[r2SCAN] amorphous Y0.7Lu0.3O1.5 on GaN (remark: a learned potential made the glass): gate insulator density ρ_ins = 6.230 g/cm³, optical dielectric constant of the insulator = 3.750
[r2SCAN] 4H-SiC–amorphous Pr0.6Zr0.4O1.03N0.44 interface (remark: a learned potential made the glass): gate insulator density ρ_ins = 5.930 g/cm³, optical dielectric constant of the insulator = 5.136
[r2SCAN] GaN–amorphous B0.9Ga0.1O1.5 interface (remark: a learned potential made the glass): gate insulator density ρ_ins = 1.843 g/cm³, optical dielectric constant of the insulator = 2.046
[r2SCAN] 1L MoS2–amorphous ZrO1.71N0.19 interface (remark: a learned potential made the glass; this method failed its lab check): gate insulator density ρ_ins = 5.186 g/cm³, optical dielectric constant of the insulator = 4.748
[r2SCAN] amorphous La0.8Ta0.2O1.7 on 4H-SiC (remark: a learned potential made the glass): gate insulator density ρ_ins = 6.634 g/cm³, optical dielectric constant of the insulator = 4.224
[r2SCAN] GaN–amorphous La0.7B0.3O1.5 interface (remark: a learned potential made the glass): gate insulator density ρ_ins = 5.440 g/cm³, optical dielectric constant of the insulator = 3.713
[r2SCAN] amorphous Tm0.8Y0.2O1.5 on monolayer WS2 (remark: a learned potential made the glass; this method failed its lab check): gate insulator density ρ_ins = 8.178 g/cm³, optical dielectric constant of the insulator = 3.770
[r2SCAN] 4H-SiC–amorphous Al0.5Ti0.5O1.5N0.17 interface (remark: a learned potential made the glass): gate insulator density ρ_ins = 3.185 g/cm³, optical dielectric constant of the insulator = 3.924
[r2SCAN] amorphous Si0.9P0.1O2.05 on GaN (remark: a learned potential made the glass): gate insulator density ρ_ins = 2.261 g/cm³, optical dielectric constant of the insulator = 2.149
[r2SCAN] Ge–amorphous HfxSi1−xO2 (x = 0.9) interface (remark: a learned potential made the glass; this method failed its lab check): gate insulator density ρ_ins = 8.129 g/cm³, optical dielectric constant of the insulator = 3.819
[r2SCAN] 1L MoS2–amorphous Al2Zn2O5 interface (remark: a learned potential made the glass; this method failed its lab check): gate insulator density ρ_ins = 3.774 g/cm³, optical dielectric constant of the insulator = 2.977
[r2SCAN] amorphous Zr0.8Al0.2O1.9 on Ge (remark: a learned potential made the glass; this method failed its lab check): gate insulator density ρ_ins = 4.822 g/cm³, optical dielectric constant of the insulator = 4.134